Computed values

Q: What does transition-state theory on RPBE with PBEsol's prefactor give for a single Ti adatom on Pd(100) (remark: the same calculation in r2SCAN+rVV10 missed its lab check on barriers; the adatom is metastable, as it's lower once it enters or rearranges the surface; the program warned about an electronic state; the slab's magnetism may be an artefact)?
A: The adatom hop rate per path along the easy diffusion direction at 25 °C is 4.4e-10 s⁻¹, the adatom hop rate per path along the easy diffusion direction at 100 °C is 1.1e-05 s⁻¹, the adatom hop rate per path along the easy diffusion direction at 250 °C is 1.2 s⁻¹ and the adatom hop rate per path along the easy diffusion direction at 400 °C is 730 s⁻¹.